DFT results

At the r2SCAN+rVV10 level, CsBiTe2 (space group P-3m1) shows a magnetic moment per atom of 0.00 μB per atom.